Computed values

[HSE06] rhombohedral KNbO2 (R-3m, No. 166): calculated VBM–CBM gap = 2.02 eV
[PBE] LiLa2DyS5 (Cmc21) (remark: 4f levels left out): calculated VBM–CBM gap = 1.00 eV
[r2SCAN] Re2FeCoSi2 (Ama2): magnetization M = 0.00 μ_B/atom
[r2SCAN+rVV10, from the Fermi surface] rhombohedral C3STa6 (R-3m, No. 166): mean plasma energy ħω_p = 2.23 eV